DFT results

Experiment gives bulk ZnS (β, F-43m) a band gap of 3.6 eV (0 K). We ran r2SCAN+rVV10 on the zinc blende ZnS(110) surface in F4̄3m, cubic (film thickness 7.6 Å) and found that its theoretical minimum direct energy gap is 2.975 eV. We ran DFT-PBE on the (100) surface of TiWO4 in P-421m (9.6 Å film) and found that its specific surface energy is 0.76 J m-2. We ran DFT-PBE on neutral interstitial N (Nᵢ) in orthorhombic NbTaN₂ in Pmma, orthorhombic (32-atom supercell) and found that its density of states within about 0.4 eV of the Fermi energy is 0.236 states/eV per atom. We ran LAK on an In dopant on a Si site (In_Si) (site 1 of 4) in monoclinic GeSi₄C₄Sn in Cm, monoclinic (site fraction 1/12) (remark: doubtful: it includes the strain energy of another functional's geometry) and found that its ΔE_sub is 0.84 eV.